DFT results

compound; case; theory; total carbon spin population [electrons]; total chlorine spin population [electrons]; total phosphorus spin population [electrons]; total silicon spin population [electrons]
4H-SiC; P dopant on a Si site adjacent to a Cl dopant on a C site, 4H polytype, q = +1, S = 1/2, C(h)–Si(h) pair, ≈Cs point group; DD-PBE0 on HSE06 geometries; 0.27; 0.02; 0.00; 0.71